Computed values

Within r²SCAN+U, Cr(Se₂O₅)(HSeO₃) in Pnma, orthorhombic is found to have a shortest H–O bond length of 0.97 Å, a shortest Se–O bond length of 1.67 Å and a shortest Cr–O bond length of 1.98 Å.
VBO₄ in P-1, triclinic was studied in r²SCAN, where its shortest B–O bond length equals 1.44 Å and its shortest V–O bond length equals 1.69 Å.
Within r²SCAN+rVV10, CuTe2 in Pnnm is found to have a shortest Cu–Te bond length of 2.72 Å.
Within r²SCAN+rVV10, Ba₈AuP₅ in I-4, tetragonal is found to have a shortest Ba–P bond length of 3.15 Å and a shortest Ba–Au bond length of 3.39 Å.
Within r²SCAN+rVV10, Cs₂ThI₄Br₂ in C2/m, monoclinic is found to have a shortest Th–Br bond length of 2.80 Å, a shortest Th–I bond length of 3.08 Å and a shortest Cs–Br bond length of 3.70 Å.
Within r²SCAN+rVV10, Sr8BiSb3I4 in R-3m is found to have a shortest Sr–Sb bond length of 3.25 Å, a shortest Sr–Bi bond length of 3.27 Å and a shortest Sr–I bond length of 3.56 Å.
Within r²SCAN, Rb2MgH2F2 in I4/mmm is found to have a shortest Mg–F bond length of 2.01 Å, a shortest Mg–H bond length of 2.03 Å and a shortest Rb–F bond length of 2.86 Å.
Within r²SCAN, YNiB₄ in Pbam, orthorhombic is found to have a first-neighbor distance r(B–B) of 1.71 Å, a shortest Ni–B bond length of 2.22 Å and a shortest Y–B bond length of 2.58 Å.
full-Heusler Li₂TlBi was studied in r²SCAN, where its shortest Li–Bi bond length equals 3.10 Å and its shortest Li–Tl bond length equals 3.10 Å.
Within r²SCAN, Fe₂Co₃Zn in Cmmm, orthorhombic is found to have a shortest Fe–Co bond length of 2.42 Å and a shortest Co–Zn bond length of 2.47 Å.
Within r²SCAN+rVV10, C₈H₈CuN₁₀O₄ in P2₁/c, monoclinic is found to have a shortest N–H bond length of 1.02 Å, a shortest C–H bond length of 1.08 Å, a shortest C–N bond length of 1.16 Å, a shortest O–N bond length of 1.23 Å and a shortest Cu–N bond length of 1.97 Å.
Pt₅Sn in C2/m, monoclinic was studied in r²SCAN, where its first-neighbor distance r(Pt–Pt) equals 2.79 Å and its shortest Pt–Sn bond length equals 2.79 Å.
Sc2NiGa3 in Cm was studied in r²SCAN, where its shortest Ni–Ga bond length equals 2.37 Å, its first-neighbor distance r(Ga–Ga) equals 2.52 Å, its shortest Sc–Ga bond length equals 2.85 Å and its shortest Sc–Ni bond length equals 2.85 Å.
Within r²SCAN, Mg14NbZn in P-6m2 is found to have a first-neighbor distance r(Mg–Mg) of 3.02 Å, a shortest Mg–Zn bond length of 3.04 Å and a shortest Mg–Nb bond length of 3.05 Å.
Within r²SCAN, TlSr₂Nb₃O₁₀ in P4/mmm, tetragonal is found to have a shortest Nb–O bond length of 1.76 Å, a shortest Sr–O bond length of 2.62 Å and a shortest Tl–O bond length of 3.14 Å.
Sc₄FeCu in P4/mmm, tetragonal was studied in r²SCAN, where its shortest Sc–Fe bond length equals 2.75 Å and its shortest Sc–Cu bond length equals 2.78 Å.